DFT results

## amorphous SiO2 with 4.1 OH/nm², (cyclopentadienyl)tris(dimethylamido)hafnium adsorbed on a full inhibitor layer of bis(dimethylamino)dimethylsilane (bound by SiMe2(NMe2)2 + H* → SiC4H12N* + C2H7N; 2.1 per nm²), less one molecule per cell,, 1.45 nm² cell
optB88-vdW//r²SCAN+rVV10 results
remark: not checked against measurements; one patch of a glass that a learned potential made; the reference layer relaxed to a lower form; the slab has a lower form
molecular adsorption energy (negative if bound): -1.17 eV

## TiN (100), bare, MoF6 adsorbed on a full inhibitor layer of acetic acid (bound by AcOH → C2H3O2* + ½ H2; 5.6 per nm²), 1.78 nm² cell
r²SCAN+rVV10 results
remark: not checked against measurements; the adsorbed precursor is ionized, so this holds only at about one per cell
molecular adsorption energy (negative if bound): -1.84 eV

## amorphous Si3N4 with 4.3 NH2 and 4.3 NH per 100 Å² of surface, bis(cyclopentadienyl)dimethylhafnium adsorbed on a full inhibitor layer of acetic acid (bound by AcOH + NH2* → C2H3O2* + NH3; 4.3 per nm²), less one molecule per cell,, 1.16 nm² cell
ωB97M-V//r²SCAN+rVV10 results
remark: not checked against measurements; one patch of a glass that a learned potential made; the slab has a lower form
molecular adsorption energy (negative if bound): -1.06 eV

## amorphous Al2O3 with 7.2 OH/nm², trimethylaluminium adsorbed on a full inhibitor layer of acetic acid (bound by AcOH + OH* → C2H3O2* + H2O; 5.4 per nm²), 1.11 nm² cell
r²SCAN+rVV10 results
remark: not checked against measurements; one patch of a glass that a learned potential made; the reference layer relaxed to a lower form; the slab has a lower form
molecular adsorption energy (negative if bound): -1.34 eV